{"formula": "VTiO4(010) surface", "sg": "C2/m", "case": "terminated by VTiO4 over VTiO4", "xc": "r2SCAN+U", "surface energy γ [J/m^2]": 0.95}
{"formula": "Cu2O", "sg": "Cmcm", "case": "(021) surface, ending in half a plane of Cu over Cu and O, from the bulk band edges", "observed": "Cu2O (cuprite, Pn-3m): electron affinity 3.1 eV (300 K, approximate value)", "xc": "HSE", "E_vac − E_CBM [eV]": 3.73}
{"formula": "PtMgSr3O6(11-20) surface", "sg": "R-3c", "case": "terminated by 2 Sr over 2 O, from the bulk band edges", "xc": "r²SCAN", "ionization energy [eV]": 3.22}
{"formula": "HfO2", "sg": "Pca21", "xc": "r²SCAN", "minimum Hf–O interatomic distance [Å]": 2.03}
{"formula": "BiGaNi2Zr2(101) surface", "sg": "I-42d", "case": "terminated by a half layer of Ni over ZrBi, Ni and ZrGa", "xc": "r²SCAN", "outward relaxation of surface Ni atoms relative to the slab center [Å]": -0.28}
{"formula": "C15 Ir2Sr(311) surface", "case": "terminated by a half layer of Ir over Sr", "xc": "r²SCAN", "surface energy γ [J/m^2]": 1.43}
{"formula": "Sr7HfB6O18", "sg": "R-3", "case": "electron trapped by its own lattice distortion", "xc": "r²SCAN", "polaron binding energy [eV]": 0.88, "level position below the CBM [eV]": 2.28, "energy cost of the lattice distortion [eV]": 1.40}
{"formula": "farringtonite-type cobalt phosphate(001) surface", "case": "terminated by a half layer of Co over O", "xc": "r2SCAN+U", "surface energy γ [J/m^2]": 0.76}
{"formula": "Cs2Li2GeO4", "sg": "P-1", "case": "(101) surface, ending in Li over 2 Cs", "xc": "r²SCAN", "outward relaxation of surface Li atoms relative to the slab center [Å]": -0.32}
{"formula": "AuTa14S2(10-11) surface", "sg": "R-3", "case": "terminated by a half layer of Au over Ta", "xc": "r²SCAN", "surface energy γ [J/m^2]": 2.54}
{"formula": "Sn2Ba3", "sg": "P43212", "case": "C(Sn) defect", "xc": "r2SCAN with HSE06 band edges", "number of unpaired electrons per defect of charge +1": 1, "number of unpaired electrons per defect of charge 0": 0.00, "number of unpaired electrons per defect of charge -1": 1}
{"formula": "Zn2BaF6(10-10) surface", "sg": "P-31m", "case": "terminated by a half layer of BaF2 over Zn", "xc": "r²SCAN", "filled surface-state position with respect to the VB maximum [eV]": 0.19, "half the trace of the surface stress tensor (tensile positive) [N/m]": 0.0}
{"formula": "hexagonal gallium(III) sulfide(11-20) surface", "case": "terminated by Ga5S9 over Ga, from the bulk band edges", "xc": "HSE", "E_vac − E_CBM [eV]": 4.08}
{"formula": "Ga2Ir3Y(10-10) surface", "sg": "P6/mmm", "case": "terminated by a half layer of Ir over Ga", "xc": "r²SCAN", "outward relaxation of surface Ir atoms relative to the slab center [Å]": -0.39}
{"formula": "bixbyite yttrium oxide", "case": "Mg(i) migration, q = +2", "xc": "RPA+ on r2SCAN's orbitals", "remark": "this method missed its lab check", "migration energy E_m for 3D transport [eV]": 1.06}
{"formula": "ordered Ga1.5Al0.5O3(010) surface", "sg": "P-1", "case": "terminated by 2 O over GaAlO2", "xc": "r²SCAN", "surface energy γ [J/m^2]": 0.76}
{"formula": "Ga2TeSe4", "sg": "I4/m", "case": "Sb(Se) defect", "xc": "r2SCAN+rVV10 with HSE06 band edges", "number of unpaired electrons per defect of charge +1": 0.00, "number of unpaired electrons per defect of charge 0": 1, "number of unpaired electrons per defect of charge -1": 0.00}
{"formula": "TiSi2O6", "sg": "C2/c", "case": "interstitial Si", "xc": "r2SCAN with HSE06 band edges", "transition level ε(1+/2+) measured from the VBM [eV]": 3.48, "transition level ε(1+/2+) measured down from the CBM [eV]": 1.74}
{"formula": "diamond cubic silicon", "sg": "Fd-3m", "case": "(N(Si) + V(Si)) complex", "xc": "r²SCAN", "lowest energy found at a separation of 3.85 Å relative to the nearest-neighbor pair (charge state +1) [eV]": 1.76, "lowest energy found at a separation of 4.52 Å relative to the nearest-neighbor pair (charge state +1) [eV]": 1.77, "lowest energy found at a separation of 5.45 Å relative to the nearest-neighbor pair (charge state +1) [eV]": 2.09}
{"formula": "CrScS3(0001) surface", "sg": "R-3", "case": "terminated by Sc over 3 S", "xc": "r²SCAN", "local magnetic moment of the topmost Cr atoms [Bohr magnetons]": 2.70}
{"formula": "Zn3Te2Se(101) surface", "sg": "Cc", "case": "terminated by Zn over ZnTe2Se, from the bulk band edges", "xc": "HSE", "ionization energy [eV]": 5.77}
{"formula": "PdFeTeO6(101) surface", "sg": "P42nm", "case": "terminated by O over Te, O and O, from the bulk band edges", "xc": "r²SCAN", "E_vac − E_CBM [eV]": 5.37}
{"formula": "NiDyP(0001) surface", "sg": "P63/mmc", "case": "terminated by a half layer of Dy over P", "xc": "r²SCAN", "surface energy γ [J/m^2]": 1.98}
{"formula": "Pt2Y7Se2(010) surface", "sg": "Imm2", "case": "terminated by Y over Y and Y", "xc": "r²SCAN", "work function [eV]": 3.30}